First-principles data

Ge1 Ir1 Ru1 Si1 (P4mm) by PBE -> average DOS within approximately ±0.2 eV of the Fermi level 0.466 states/eV per atom, direction-averaged Drude plasma frequency 5.835 eV, in-plane Drude plasma frequency 6.071 eV, bare c-axis plasma frequency ω_p,c 5.334 eV, directionally averaged resistivity–mean free path product 10.27 10⁻¹⁶ Ω m², bulk resistivity × MFP, basal plane 10.38 10⁻¹⁶ Ω m²
ordered HgS₀.₅Te₀.₅ (P4/mmm) by PBE -> average DOS within approximately ±0.2 eV of the Fermi level 0.450 states/eV per atom, Fermi velocity averaged over the Fermi surface 6.868 10⁵ m/s